We ran DFT (r2SCAN) on W4Zn3MgO16 [P2] and found that its stiffness matrix element C46 is -20.4 GPa.